Calculated properties

[DFT (r2SCAN)] W2C (P-31m), Au migration by the interstitial mechanism: net atomic charge of Au from Bader analysis, lowest-energy state = -0.47 e, magnetic moment of Au in the lowest-energy state = 0 μ_B, relaxation volume Ω_rel of the lowest-energy state = 17.1 Å^3, minimum Au-C distance in the ground state = 2.29 angstrom, minimum Au-W distance in the ground state = 2.55 angstrom